HSE06 ΔSCF on r2SCAN+rVV10 geometries run on amorphous HfO2 with 6.7 F per nm², O atom (bonded to H and C, and to Hf of the surface; donating an H bond to F) of intact adsorbed iPrOH, coverage 0.84 per nm² (remark: its lab check passed, but had no case like this; one small patch, and a learned potential made the glass; the surface is metastable, as it has a lower form; a bond of the surface opens) finished: BE(O 1s) relative to E_vac of the surface prior to adsorption (single-line experimental calibration) = 539.07 eV, O 1s CLS relative to the substrate component = 3.45 eV